Calculated properties

compound	symmetry	case	functional	remark	magnetic moment [μB/atom]
Ba2FeNbO6	P4/mmm	started as P4/mmm	DFT (PBEsol)	not the ground state	0.4